{"formula": "dicobalt hexacarbonyl tert-butylacetylene adsorbed on amorphous HfO2 with 6.7 F per nm²", "case": "molecularly adsorbed at 0.84 per nm²", "xc": "r2SCAN+rVV10", "remark": "one small patch, and a learned potential made the glass; the surface is metastable, as it has a lower form", "Q_Bader(adsorbate), net [e]": 0.00, "change in vacuum level on adsorption [eV]": -0.58}
{"formula": "SiHCl3 adsorbed on (112)-oriented, Si-terminated tetragonal MoSi2 after prior adsorption of 6.5 Br atoms/nm²", "case": "slab area 1.24 × 10⁻¹⁴ cm² per cell", "xc": "rev-vdW-DF2", "remark": "the surface itself rearranges; the layer rearranges into a lower form than its reference", "adsorbate net charge from Bader charge analysis [e]": -0.01, "change in work function due to adsorption [eV]": 0.18, "highest harmonic vibrational frequency of the adsorbate [cm^-1]": 2233}
{"formula": "MoO(acac)2(OH) adsorbed on Mo(111)", "case": "acac: acetylacetonate", "xc": "rev-vdW-DF2", "remark": "close to its periodic image, so may depend on the cell's size", "adsorbate net charge from Bader charge analysis [e]": -3.98, "ΔΦ upon adsorption (1 adsorbate per 1.55 nm²) [eV]": -0.57, "highest harmonic vibrational frequency of the adsorbate [cm^-1]": 3573}
{"formula": "Al(CH3)2 adsorbed on the Al/Ru-terminated RuAl(110) surface", "xc": "rev-vdW-DF2", "remark": "some starts fell apart, so it may be short-lived", "adsorbate net charge from Bader charge analysis [e]": 0.72, "ΔΦ upon adsorption (1 adsorbate per 1.01 nm²) [eV]": -0.34, "highest harmonic vibrational frequency of the adsorbate [cm^-1]": 3029}
{"formula": "ZrCp(NMe2)3 adsorbed on W(110), with half a layer of O in threefold hollows (2×1)", "case": "molecularly adsorbed at 0.88 per nm²", "xc": "r2SCAN+rVV10", "remark": "at best metastable, as a reacted form is lower in r2SCAN+rVV10", "Q_Bader(adsorbate), net [e]": 0.23, "adsorbate-induced work function change [eV]": -1.59}
{"formula": "C2H5* on Ru(0001) at an EtCp precoverage of 1.9 nm⁻²", "case": "slab area 1.59 × 10⁻¹⁴ cm² per cell", "xc": "rev-vdW-DF2", "adsorbate net charge from Bader charge analysis [e]": -0.29, "change in work function due to adsorption [eV]": -0.11, "highest harmonic vibrational frequency of the adsorbate [cm^-1]": 2998}
{"formula": "SiH3CH3 adsorbate on RuSi(110) in the CsCl structure, terminated by both Ru and Si, carrying 7.2 preadsorbed Cl per nm²", "case": "slab area 0.97 × 10⁻¹⁴ cm² per cell", "xc": "rev-vdW-DF2", "remark": "the layer rearranges into a higher form than its reference, and a lower one may exist", "adsorbate net charge from Bader charge analysis [e]": 0.24, "change in work function due to adsorption [eV]": -0.34, "highest harmonic vibrational frequency of the adsorbate [cm^-1]": 3037}
{"formula": "H2 adsorbed on Rh(111) precovered with 2.5 Me-amd per nm²", "case": "1.57 nm² cell, Me-amd: N,N'-dimethylacetamidinate", "xc": "rev-vdW-DF2", "remark": "it may split as it lands", "adsorbate net charge from Bader charge analysis [e]": -0.01, "change in work function due to adsorption [eV]": -0.03, "highest harmonic vibrational frequency of the adsorbate [cm^-1]": 2208}
{"formula": "Ni(Me-amd)2 adsorbed on Al/Ni-terminated NiAl(110) precovered with 11.0 H per nm²", "case": "1.64 nm² cell, Me-amd: N,N'-dimethylacetamidinate", "xc": "rev-vdW-DF2", "adsorbate net charge from Bader charge analysis [e]": -1.72, "change in work function due to adsorption [eV]": -1.40, "highest harmonic vibrational frequency of the adsorbate [cm^-1]": 3065}
{"formula": "CHCHCHCHC/Pt(111)", "xc": "rev-vdW-DF2", "adsorbate net charge from Bader charge analysis [e]": -0.16, "ΔΦ upon adsorption (1 adsorbate per 1.29 nm²) [eV]": -0.89, "highest harmonic vibrational frequency of the adsorbate [cm^-1]": 3070}
{"formula": "HCOOH on the fluorinated rutile TiO2(110) surface carrying 5.2 terminal and 5.2 bridging F atoms per nm²", "case": "molecularly adsorbed at 0.87 per nm²", "xc": "r2SCAN+rVV10", "remark": "the surface is metastable, as it has a lower form", "Q_Bader(adsorbate), net [e]": 0.12, "change in vacuum level on adsorption [eV]": -0.86}
{"formula": "SiCl2OC(CH3)(CHC(CH3)(O)) adsorbed on Sc/Si-terminated ScSi(010) (axes c < a < b)", "xc": "rev-vdW-DF2", "adsorbate net charge from Bader charge analysis [e]": -2.11, "ΔΦ upon adsorption (1 adsorbate per 1.6 nm²) [eV]": 0.80, "highest harmonic vibrational frequency of the adsorbate [cm^-1]": 3046}
{"formula": "Cl* on Si-terminated TaSi2(10-12) pre-covered with 5.9 Si nm⁻²", "case": "slab area 1.53 × 10⁻¹⁴ cm² per cell", "xc": "rev-vdW-DF2", "remark": "the search may have missed a lower arrangement of the layer", "adsorbate net charge from Bader charge analysis [e]": -0.73, "change in work function due to adsorption [eV]": 0.07, "highest harmonic vibrational frequency of the adsorbate [cm^-1]": 324}
{"formula": "cyclo[CCHCHCHCH] adsorbed on Ni-terminated δ-Ni2Si(100) (axes b < a < c) precovered with 15.3 Si per nm²", "case": "slab area 1.05 × 10⁻¹⁴ cm² per cell", "xc": "rev-vdW-DF2", "adsorbate net charge from Bader charge analysis [e]": -1.30, "change in work function due to adsorption [eV]": -0.29, "highest harmonic vibrational frequency of the adsorbate [cm^-1]": 3127}
{"formula": "SiH2Cl2 adsorbed on Si-terminated CoSi2(111) precovered with 4.0 (Cp) per nm²", "case": "slab area 1.49 × 10⁻¹⁴ cm² per cell", "xc": "rev-vdW-DF2", "remark": "the layer has a lower arrangement that the search missed", "adsorbate net charge from Bader charge analysis [e]": 0.01, "change in work function due to adsorption [eV]": -0.21, "highest harmonic vibrational frequency of the adsorbate [cm^-1]": 2233}
{"formula": "SiH2I(ads) on NiSi2(111) with Si termination and a precoverage of 15.6 Si/nm²", "case": "slab area 1.15 × 10⁻¹⁴ cm² per cell", "xc": "rev-vdW-DF2", "remark": "the surface itself rearranges; the layer rearranges into a lower form than its reference", "adsorbate net charge from Bader charge analysis [e]": -0.02, "change in work function due to adsorption [eV]": -0.30, "highest harmonic vibrational frequency of the adsorbate [cm^-1]": 2162}